AlSb (F-43m), Sb PKA, bonded to 4 Al, 144-atom cell at 0 K, kicked about 3° off [111], 68° from pointing at a bonded neighbour, on a line that passes 2.3 Å from the Al atom 4.6 Å ahead
functional: r2SCAN molecular dynamics
remark: not checked against measurements
E_stored (relaxed defects, E_PKA = 13.1 eV): 6.67 eV
E_stored (relaxed defects, E_PKA = 14.3 eV): 3.97 eV

Se2W, Se PKA, 2H polytype, bonded to 3 W, 150-atom cell at 0 K, at r2SCAN+rVV10's lattice, kicked about 3° off [10-10], 65° from pointing at a bonded neighbour, on a line that passes 1.5 Å from the W atom 3.9 Å ahead, one trajectory after a recoil of 51.4 eV
functional: HSE06 on r2SCAN geometries
remark: not checked against measurements
excess energy of the relaxed damaged cell over the undamaged cell: 7.64 eV

N2OSi2, N PKA, sinoite structure, axes c < b < a, bonded to 3 Si, 200-atom cell at 0 K, kicked about 3° off [100], 59° from pointing at a bonded neighbour, on a line that passes 1.1 Å from the O atom 2.5 Å ahead, one trajectory after a recoil of 18.8 eV
functional: HSE06 on r2SCAN geometries
remark: not checked against measurements
excess energy of the relaxed damaged cell over the undamaged cell: 10.49 eV

MoS2, Mo PKA, 2H polytype, bonded to 6 S, 150-atom cell at 0 K, at r2SCAN+rVV10's lattice, kicked along [-0.32 1 -0.68 -0.47], 16° from pointing at a bonded neighbour, on a line that passes 0.7 Å from the S atom 2.3 Å ahead
functional: r2SCAN molecular dynamics
remark: not checked against measurements
E_stored (relaxed defects, E_PKA = 22.6 eV): 6.01 eV
E_stored (relaxed defects, E_PKA = 24.8 eV): 11.13 eV

CSi (P63mc), C PKA, 4H polytype, on one of the polytype's inequivalent sites, bonded to 4 Si, 192-atom cell at 0 K, kicked along [-1 0.52 0.48 0.73], 45° from pointing at a bonded neighbour, on a line that passes 0.9 Å from the Si atom 4.3 Å ahead, one trajectory after a recoil of 27.1 eV
functional: PBEsol on r2SCAN geometries
remark: not checked against measurements; run without spin, though a magnetic state lies lower
excess energy of the relaxed damaged cell over the undamaged cell: 10.71 eV

AlF3, F PKA, α-AlF3 structure, bonded to 2 Al, 176-atom cell at 0 K, kicked about 3° off the line of one of its bonds, away from that neighbour, 29° from pointing at a bonded neighbour, 57° from the c axis, on a line that passes 0.8 Å from the F atom 5.0 Å ahead, one trajectory after a recoil of 39.1 eV
functional: r²SCAN
remark: not checked against measurements
excess energy of the relaxed damaged cell over the undamaged cell: 5.36 eV

Sb2Te3, Sb PKA, tetradymite structure, bonded to 6 Te, 140-atom cell at 0 K, at r2SCAN+rVV10's lattice, kicked along [-1 0.39 0.61 0.14], 19° from pointing at a bonded neighbour, on a line that passes 1.0 Å from the Te atom 2.8 Å ahead, one trajectory after a recoil of 20.6 eV
functional: r²SCAN
remark: not checked against measurements
excess energy of the relaxed damaged cell over the undamaged cell: 1.00 eV

WS2, recoiling S atom, 2H polytype, bonded to 3 W, 150-atom cell at 0 K, at r2SCAN+rVV10's lattice, kicked about 3° off [000-1], 128° from pointing at a bonded neighbour, on a line that passes 0.2 Å from the W atom 4.7 Å ahead, one trajectory after a recoil of 9.09 eV
functional: RPBE on r2SCAN geometries
remark: not checked against measurements
excess energy of the relaxed damaged cell over the undamaged cell: 6.21 eV

GaInO4Zn, O PKA, layered, Ga/Zn-ordered structure, axes b < a < c, bonded to 2 Ga and 2 Zn, 182-atom cell at 0 K, kicked about 3° off the line of one of its bonds, towards that neighbour, 3° from pointing at a bonded neighbour, 82° from the c axis, on a line that passes 0.1 Å from the Ga atom 1.9 Å ahead, one trajectory after a recoil of 35.7 eV
functional: r²SCAN
remark: not checked against measurements
excess energy of the relaxed damaged cell over the undamaged cell: 6.16 eV

GaP (F-43m), P PKA, bonded to 4 Ga, 144-atom cell at 0 K, kicked along [0.17 -1 0.01], 48° from pointing at a bonded neighbour, on a line that passes 1.6 Å from the Ga atom 4.2 Å ahead, one trajectory after a recoil of 17.2 eV
functional: r²SCAN
remark: not checked against measurements
excess energy of the relaxed damaged cell over the undamaged cell: 7.84 eV

ordered In0.5Ga0.5As, As PKA, CuAu-ordered zinc blende structure, bonded to 2 Ga and 2 In, 144-atom cell at 0 K, kicked along [1 -0.15 -0.7], 42° from pointing at a bonded neighbour, on a line that passes 1.1 Å from the As atom 4.2 Å ahead, one trajectory after a recoil of 15.7 eV
functional: HSE06 on r2SCAN geometries
remark: not checked against measurements
excess energy of the relaxed damaged cell over the undamaged cell: 5.87 eV

GaN (P63mc), N PKA, wurtzite structure, bonded to 4 Ga, 192-atom cell at 0 K, kicked along [-1 0.57 0.43 0.55], 33° from pointing at a bonded neighbour, on a line that passes 1.1 Å from the Ga atom 1.6 Å ahead
functional: r2SCAN molecular dynamics
remark: not checked against measurements
E_stored (relaxed defects, E_PKA = 17.2 eV): 8.21 eV

HfO2, O PKA, monoclinic baddeleyite structure, axes a < b < c, β = 99°, bonded to 3 Hf, 192-atom cell at 0 K, kicked along [-0.48 0.21 1], 46° from pointing at a bonded neighbour, on a line that passes 1.1 Å from the O atom 2.5 Å ahead, one trajectory after a recoil of 88.7 eV
functional: r²SCAN
remark: not checked against measurements
excess energy of the relaxed damaged cell over the undamaged cell: 5.07 eV

BN (F-43m), N PKA, bonded to 4 B, 184-atom cell at 0 K, kicked along [0.17 -1 0.01], 48° from pointing at a bonded neighbour, on a line that passes 0.6 Å from the N atom 3.6 Å ahead
functional: r2SCAN molecular dynamics
remark: not checked against measurements
E_stored (relaxed defects, E_PKA = 29.7 eV): 15.42 eV